[PBEsol on rescaled r²SCAN geometries] TiSi2 (Fddd, #70), free-standing (001) slab, 0.64 nm thick,, cell axes a, b, c in order of increasing length, number of atomic layers: 3 (remark: this method missed its lab check on elements' work functions): work function Φ = 3.85 eV
[DD-PBE0 on HSE06 geometries] monoclinic HfO2 (P21/c), Zr on Hf's site, charge -1, spin 1/2, about C1 symmetry, nucleus: Hf with 7 O at 2.07 to 2.25 Å, 3.32 Å from the atom with the most spin (remark: hardly checked against measurements for such a metal; the orbital term is left out, and may be large; the isotropic part lacks core polarization): isotropic hyperfine coupling constant of ¹⁷⁷Hf = -10.8 MHz, dipolar ¹⁷⁷Hf hyperfine coupling constant T (A∥ = a_iso + 2T) = 2.96 MHz
[HSE06 (partly with r²SCAN force constants) + T-matrix and Boltzmann transport] wurtzite BeO, substitutional C on the Be site, q = +2, defect density 1×10²⁰ cm⁻³, without phonon-carrier scattering, orientational average (remark: the same calculation in r2SCAN missed its lab check on dopants that give free carriers; the defect's scattering is probably a little low): lattice thermal conductivity (LTC) at T = 200 K = 338 W/m-K, lattice thermal conductivity (LTC) at T = 400 K = 140 W/m-K, lattice thermal conductivity (LTC) at T = 600 K = 97.8 W/m-K
[r²SCAN] InP (F-43m) with Sn on 3.12% of the In sites (6.1×10²⁰ cm⁻³), periodic array of neutral dopants, at the undoped r2SCAN+rVV10 lattice (remark: not checked against measurements; rough, as the carriers share unlike valleys): average relative lattice constant change expected on relaxing the supercell = 0.175 %, relative change in lattice parameter per unit dopant concentration = 2.86 Å3, calculated band gap change due to dopant-induced lattice strain alone = -0.031 eV
[r²SCAN+rVV10] charge-compensated Ga-doped tetragonal ZrO2 (P42/nmc) with Ga on 6.25% of cation sites and vacancies on 1.56% of O sites, fully relaxed, single Zr30Ga2O63 SQS (remark: this method missed its lab check): energy difference from the polar Pca2_1 phase, E − E(Pca2_1) = -5.0 meV per formula unit
[HSE06 on r²SCAN geometries] indium gallium oxide (amorphous, 2 In per 1 Ga), In atom (neighbours O at 2.09, 2.10, 2.11, 2.17 and 2.21 Å; nearest metal Ga at 3.07 Å; 2.34 Å from the defect) at an O vacancy (charge +1; the missing O was bonded to 4 In; nearest metals In at 1.9 Å, In at 2.1 Å, In at 2.3 Å, In at 2.5 Å and Ga at 3.4 Å) (remark: a learned potential made the glass; it may ionize in a larger cell; this form is never the stable one in HSE06): integrated s spin density within the atom's PAW sphere = 0.011 electrons, p spin population ρp inside the atom's PAW sphere = 0.004 electrons, net spin of d character in the atom's projector augmented-wave sphere = 0.004 electrons
[PBEsol + Boltzmann transport with a constant mean free path] LaRhSn (P-62m, #189), r2SCAN-relaxed structure (remark: the same calculation in r2SCAN missed its lab check): low-field ordinary Hall constant at 295 K for a field applied along the a direction (positive if hole-like) = -0.365 ×10⁻¹⁰ m³/C, ordinary weak-field Hall coefficient at 295 K with the field along the c axis (negative for electron-like carriers) = 5.52 ×10⁻¹⁰ m³/C, direction-averaged initial slope dρ_H/dB of the ordinary Hall resistivity at 295 K (negative if electron-like) = 1.60 ×10⁻¹⁰ m³/C
[r²SCAN] copper at the Σ9 (221)[1-10] symmetric tilt grain boundary in fcc iridium, one solute per 0.89 nm² of boundary area (remark: only its sign was checked against measurements): Rice-Wang change in work of separation per solute atom, solute left in its as-cleaved position (negative if embrittling) = -0.26 eV, ΔW_sep per unit area, no solute redistribution after cleavage = -0.05 J/m^2
[rev-vdW-DF2//r²SCAN+rVV10] amorphous Al2O3 surface with an OH density of 7.2 nm⁻², MoCl5 adsorbed on a full inhibitor layer of phenol (bound by phenol + OH* → C6H5O* + H2O; 3.6 per nm²), less one molecule per cell,, 1.11 nm² supercell (remark: not checked against measurements; one patch of a glass that a learned potential made; the slab has a lower form): molecular E_ads, negative for exothermic adsorption = -1.10 eV
[r²SCAN+rVV10//rev-vdW-DF2] Al(N(CH3)2)Cl2* → AlCl2* + N(CH3)2* over the Al/Ni-terminated NiAl (110) surface (remark: this method puts whole depositions too far uphill): energy change of the surface reaction, each species adsorbed on its own = 0.81 eV
[r²SCAN] 2H-WSe2, vacant W site, 2H polytype, at the measured lattice, charge 0, atom: Se with 2 W at 2.45 to 2.55 Å, 2.5 Å from the defect (remark: the ground state's spin is unsure): ground-state Bader charge of Se = -0.48 e, Se Bader charge variation ΔQ with respect to the perfect lattice = 0.06 e
[PBEsol] anatase (TiO2)_8 containing 3 substitutional Si at Ti positions, one quasirandom arrangement, vanishing stress tensor, sp. gr. P2, ideal anatase crystal axes labeled so that a ≤ b (remark: the same calculation in r2SCAN+rVV10 missed its lab check): soft-mode frequency along the a axis = 350 cm^-1, polar soft-mode frequency ωSM along b = 350 cm^-1, soft-mode frequency along the c axis = 422 cm^-1, a-axis soft-mode contribution normalized to the a-axis ionic dielectric constant = 0.11, relative weight of the soft mode in the phonon part of the permittivity (E ∥ b) = 0.11, soft-mode dielectric strength normalised to the sum over all polar phonons (E ∥ c) = 0.34
[r²SCAN on r²SCAN+rVV10 geometries] substrate-free Hf0.5Zr0.5O2 film with a thickness of 8 cation layers, cut parallel to the (011) plane of the polar Pca21 crystal, polar c axis, alternating Hf/Zr planes, 3 × (O → 2 F) per 37 Å² surface cell on each side (remark: not checked against measurements; includes the effect of the field from its faces' net charge): surface excess energy per unit area, averaged over the top and bottom surfaces and referenced to the crystal and free HF and H2O at 0 K = -0.848 J/m^2, E − E_ref (ref.: bulk monoclinic P21/c with isolated HF and H2O at 0 K) = -193.5 meV per cation
[r²SCAN] Cu (Fm-3m), Ir on Cu's site at the top of the slip by 1/6[11-2] on (111) (remark: not checked against measurements): E_seg at the site nearest the fault plane, negative for binding = 0.007 eV, minimum segregation energy among sites near the fault, negative if attractive = -0.009 eV, change in fault energy per 1% of sites, estimated for a dilute random solid solution = 0.7 mJ/m²
[r²SCAN] a-InGaZnO4 at a low density of 4.75 g/cm³, In atom (bonded to 5 O; 3.20 Å from the defect) at interstitial H (charge +1; as a hydroxyl; nearest metals Ga at 2.4 Å, Ga at 2.6 Å, Zn at 2.7 Å, Zn at 2.9 Å and In at 3.2 Å) (remark: such values missed their lab check, which had only other elements; a learned potential made the glass): quadrupole coupling constant C_Q of ¹¹⁵In = 125 MHz, ηQ = 0.70
[rev-vdW-DF2//r²SCAN+rVV10] AlN(10-10), with one OH on each top Al and one H on each top N, after adsorbing 1.1 HCl per nm², removal of one surface atom as NH3(g), 0.93 nm² surface cell (remark: not checked against measurements; an upper bound; the starting surface has a lower form): removal energy at the easiest site found, with any ligands taken from the surface = -0.34 eV
[RPBE//rev-vdW-DF2] surface reaction AlI(ads) + H(ads) → Al(ads) + HI(ads) on Mo(321) (remark: this method puts whole depositions too far uphill): energy change of the surface reaction, each species adsorbed on its own = 2.17 eV
[ωB97X-D3(BJ)] gaseous InF3(SMe2), name: (dimethyl sulfide)trifluoroindium: largest F–In–S bond angle = 107 deg
[r²SCAN+rVV10] pseudomorphic Zn film on Cu(111): biaxial misfit strain relative to the film's own hcp (0001) plane (tensile positive) = -3.0 %
[r²SCAN+rVV10] polar orthorhombic (Pca21) ZrO2 with Ce on 25% of the cation sites, stress-free, one quasi-random Zr24Ce8O64 cell, uniform polarization reversal through the tetragonal structure (remark: not checked against measurements; the polar phase is strongly distorted): E_reversed − E_initial (dopants fixed in place) = -3.5 meV per formula unit, Ps = ΔP/2 along the c axis = 36.0 μC/cm2
[rev-vdW-DF2//r²SCAN+rVV10] bare W(110) slab, reaction phenol → OPh* + H* (by O-H scission), 1.13 nm² supercell (remark: not checked against measurements): ΔEr for forming the adsorbed products from the non-interacting reactants = -3.74 eV
[LDA] orthorhombic CaSnO3: static dielectric constant κ (at 0 K) = 17.4
[rev-vdW-DF2] reaction Ru(EtCp)2* → Ru(EtCp)* + (EtCp)* on Ru(0001) precovered with 1.3 (EtCp) per nm², surface cell area 1.59 nm² (remark: this method missed its lab check on clean surfaces' barriers; DFT didn't follow the whole path): activation barrier relative to the adsorbed reactant = 1.47 eV, energy of the activated complex relative to the reactant in the gas phase = 0.33 eV
[HSE06 on r²SCAN geometries] a-In–Ga–Zn–O with cation ratio In:Ga:Zn = 4:2:3, O atom (bonded to 2 In and 1 Ga at 1.84 to 2.23 Å), quenched, defect-free, sample ID 2 (remark: such values missed their lab check; a learned potential made the glass; the sign means little, as η is near 1): ¹⁷O NMR quadrupolar coupling parameter C_Q = 4.77 MHz
[RPBE//rev-vdW-DF2] Ru(acac)(CO) adsorbed on Al-terminated RuAl(100), acac: acetylacetonate (remark: the same calculation in rev-vdW-DF2 missed its lab check): reaction energy to form it from solid ruthenium and gaseous CH4, H2O and H2 = 6.62 eV
[HSE06-D3(BJ)//r²SCAN+rVV10] amorphous Ta2O5 surface with an OH density of 4.7 nm⁻², reaction O-H* + RuO4 → O-RuO3(OH)*, 1.27 nm² supercell (remark: not checked against measurements; one patch of a glass that a learned potential made; the slab has a lower form): ΔEr for forming the adsorbed products from the non-interacting reactants = 0.64 eV
[LAK on r²SCAN geometries] a-In–Ga–Zn–O with cation ratio In:Ga:Zn = 3:1:1, O atom (bonded to 3 In and 1 Ga; 3.89 Å from the defect) at an O vacancy holding two H (charge 0; as two H on metals; the missing O was bonded to 2 In and 2 Zn; nearest metals Zn at 1.9 Å, In at 2.2 Å, Zn at 2.5 Å, In at 2.5 Å and Zn at 3.0 Å) (remark: such values missed their lab check; a learned potential made the glass): ¹⁷O NMR quadrupolar coupling parameter C_Q = -3.26 MHz
[optB88-vdW on rev-vdW-DF2 geometries] unmodified cobalt (0001), ordered monolayer of the amine C8H19N (R-NH2 → RNH2*, R = octyl), molecules packed at 5.44 per nm², 2 to a cell (remark: this kind of calculation missed its lab check; such changes were mostly too negative; noisy by about 0.05 eV): Φ_coated − Φ_uncoated = -3.18 eV
[DD-PBE0 on HSE06 geometries] Si, substitutional Pt next to an O interstitial defect, charge -1, spin 1/2, about Cs symmetry, nucleus: Si with 4 Si at 2.32 to 2.37 Å, 3.86 Å from the atom with the most spin, mean of 2 alike (remark: sensitive to the k-mesh): Voronoi spin population of the atom = 0.023 electrons
[PBEsol ΔSCF on r²SCAN+rVV10 geometries] SiO2 (amorphous, Si-CH3 coverage 4.1 nm⁻²), surface Si atom (bonded to 3 O, and to O of the adsorbate; 1.5 Å below the adsorbate-free surface's top heavy atom) beside reacted EtCOOH (turned into C4H9O2 (with CH3 from the slab, on Si)), coverage = 0.69/nm2 (remark: its lab check passed, but had no case like this; one small patch, and a learned potential made the glass; other products may be lower): Si 2p3/2 binding energy (referenced to the vacuum level of the adsorbate-free surface, calibrated to one measured line) = 107.64 eV, ΔEB(Si 2p3/2) relative to the substrate line = -0.19 eV
[PBE0-D3(BJ)//ωB97X-D3(BJ)] the gas-phase dissociative electron attachment e⁻ + SeH(NMe2) → SeH⁻ + NMe2 (remark: not checked against measurements): 0 K thermochemical limit for the reaction = -0.14 eV
[HSE06 on r²SCAN+rVV10 geometries] Fe:HfO2 in the antipolar Pbca phase, 6.25 cation% Fe, with compensating V_O on 1.56% of O sites, fully relaxed, single Hf30Fe2O63 SQS (remark: not checked against measurements): highest occupied electronic level measured from that of the polar Pca2_1 structure, with energies lined up at the anions = -0.06 eV, conduction band edge relative to that of the polar Pca21 phase, with levels aligned at the anions = -0.04 eV